Calculated properties

MACE-MPA-0 (machine-learned potential) run on Hf3TiCN3 (Pmmm) finished: lowest q = 0 optical phonon frequency ν_opt (minus sign if imaginary) = 110.1 1/cm